DFT results

| crystal | space group | case | method | net magnetic moment of the vacancy supercell relative to the pristine supercell [Bohr magnetons] |
|---|---|---|---|---|
| KMgBi | P4/nmm, No. 129 | V_Mg^0 center | r2SCAN | 0.00 |
| KBa3Pt8 | R3m, No. 160 | V_Ba^0 center | r2SCAN | 0.00 |